First-principles data

According to r2SCAN, LuCo3P2 in Pmmn has a magnetic moment per atom of 0.18 μB/atom.

At the r2SCAN level, AgCuS4 in P2/c shows a plasma frequency of 0.41 eV, a root-mean-square Fermi velocity of 1.84 ×10⁵ m/s, a product of resistivity and mean free path of 572 ×10⁻¹⁶ Ω m², a ħω_p,min of 0.28 eV, a maximum Drude plasma frequency of 0.47 eV and a ρ × λ (best axis) of 457 ×10⁻¹⁶ Ω m².